{"formula": "gamma-Ba4Ta2O9", "sg": "P63/m, #176", "case": "neutral barium monovacancy (site 1 of 3), 30-atom supercell, referenced to the pure elements", "xc": "MACE-MPA-0 (machine-learned potential)", "formation energy [eV]": 7.4}
{"formula": "cubic CsRbTeBr6", "sg": "F-43m, #216", "case": "neutral rubidium monovacancy, 36-atom supercell, referenced to the pure elements", "xc": "PBE+D3", "remark": "doubtful: it includes the strain energy of another functional's geometry", "formation energy [eV]": 5.3}
{"formula": "orthorhombic Pb3ZrTi2O9", "sg": "Pmm2, #25", "case": "neutral oxygen monovacancy (site 5 of 6), 30-atom supercell, referenced to the pure elements", "xc": "LAK", "remark": "doubtful: it includes the strain energy of another functional's geometry", "formation energy [eV]": 5.8}
{"formula": "trigonal CdMgZn2S4", "sg": "P3m1, #156", "case": "neutral magnesium on the sulfur site (next to 1 Mg and 3 Zn), 32-atom supercell, referenced to the pure elements", "xc": "DFT (LDA)", "remark": "doubtful: it includes the strain energy of another functional's geometry", "formation energy [eV]": 5.1}
{"formula": "PtPdSi2", "sg": "P21/m", "case": "neutral Pd vacancy, 32-atom cell, from the pure elements", "xc": "DFT-PBEsol", "remark": "doubtful", "formation energy [eV]": 1.8}
{"formula": "Zr3CN2", "sg": "P-3m1", "case": "neutral C-on-N antisite, 24-atom cell, from the pure elements", "xc": "DFT-PBEsol", "formation energy [eV]": 1.9}
{"formula": "Ag2PdO2", "sg": "Immm", "case": "neutral Ag-on-Pd antisite, 35-atom cell, from the pure elements", "xc": "PET-OMAD-S (machine-learned potential)", "formation energy [eV]": 0.5}
{"formula": "trigonal Hf3SSe2Te3", "sg": "P3m1, #156", "case": "neutral selenium monovacancy (site 1 of 2), 36-atom supercell, referenced to the pure elements", "xc": "SevenNet-l3i5 (machine-learned potential)", "remark": "doubtful: it includes the strain energy of another functional's geometry", "formation energy [eV]": 3.4}
{"formula": "monoclinic TaNbO5", "sg": "P21/m, #11", "case": "neutral tantalum on the niobium site, 28-atom supercell, referenced to the pure elements", "xc": "MACE-MPA-0 (machine-learned potential)", "remark": "doubtful", "formation energy [eV]": -1.1}
{"formula": "WSSe", "sg": "P-6m2", "case": "neutral Se-on-S antisite, 24-atom cell, from the pure elements", "xc": "DFT (LDA)", "remark": "doubtful: it includes the strain energy of another functional's geometry", "formation energy [eV]": 0.8}
{"formula": "tetragonal NbZrO4", "sg": "P-4m2, #115", "case": "neutral niobium self-interstitial, (001) biaxial strain ε = -2.4%, 24-atom cell, relative to the pure elements", "xc": "MACE-MPA-0 (machine-learned potential)", "formation energy [eV]": 5.8}
{"formula": "orthorhombic HfTa2Si6", "sg": "C222, #21", "case": "neutral nitrogen interstitial, 36-atom supercell, referenced to the pure elements", "xc": "PET-MAD-S 1.6 (machine-learned potential)", "formation energy [eV]": 0.4}
{"formula": "ScTaMo4", "sg": "F-43m", "case": "neutral Mo-on-Ta antisite, 24-atom cell, from the pure elements", "xc": "DFT-PBE", "formation energy [eV]": 0.8}
{"formula": "orthorhombic TiTaAl4", "sg": "Amm2, #38", "case": "neutral aluminum monovacancy (site 2 of 4), 36-atom supercell, referenced to the pure elements", "xc": "PET-MAD-S 1.6 (machine-learned potential)", "formation energy [eV]": 1.6}
{"formula": "AuAg", "sg": "R-3m", "case": "neutral Ag vacancy, 32-atom cell, Au-rich", "xc": "DFT (LDA)", "remark": "doubtful: it includes the strain energy of another functional's geometry", "formation energy [eV]": 1.8}
{"formula": "tetragonal MgZn2O3", "sg": "I-4m2, #119", "case": "neutral zinc monovacancy, 30-atom supercell, referenced to the pure elements", "xc": "SevenNet-0 (machine-learned potential)", "formation energy [eV]": 5.6}
{"formula": "NiAs-type AlAs", "sg": "P63/mmc, #194", "case": "neutral aluminum monovacancy, 72-atom cell, As-rich growth conditions", "xc": "DFT-PBEsol", "formation energy [eV]": 1.2}
{"formula": "tetragonal Fe", "sg": "I4/mmm, #139", "case": "neutral iron self-interstitial, (001) biaxial strain ε = -1%, 32-atom cell, relative to the pure elements", "xc": "DFT-PBE", "remark": "doubtful", "formation energy [eV]": 4.4}
{"formula": "monoclinic Be4CuAl", "sg": "Cm, #8", "case": "neutral beryllium monovacancy (12-fold site), (110) biaxial strain ε = -4.5%, 36-atom cell, relative to the pure elements", "xc": "PET-OMAD-S (machine-learned potential)", "formation energy [eV]": 0.3}
{"formula": "orthorhombic ZrVP", "sg": "Pnma, #62", "case": "neutral vanadium monovacancy, 24-atom supercell, referenced to the pure elements", "xc": "DFT (r2SCAN)", "formation energy [eV]": 2.0}
{"formula": "tetragonal Cd2TeS", "sg": "P-4m2, #115", "case": "neutral sulfur self-interstitial, 32-atom supercell, referenced to the pure elements", "xc": "PET-OMAD-S+D3(BJ) (machine-learned potential)", "formation energy [eV]": 0.6}
{"formula": "trigonal Ga3AsSb2", "sg": "P3m1, #156", "case": "neutral oxygen interstitial, biaxially strained by +3% in the (0001) plane ({111} in cubic notation), cell of 24 atoms, elemental reference states", "xc": "DFT (LDA)", "formation energy [eV]": -2.1}
{"formula": "rhombohedral GaAl3O6", "sg": "R3, #146", "case": "neutral gallium monovacancy, 40-atom supercell, referenced to the pure elements", "xc": "DFT (r2SCAN)", "formation energy [eV]": 9.4}
{"formula": "SnCSi14", "sg": "P-42m", "case": "neutral Si vacancy (site 5 of 5), 32-atom cell, from the pure elements", "xc": "MACE-MPA-0 (machine-learned potential)", "formation energy [eV]": 1.3}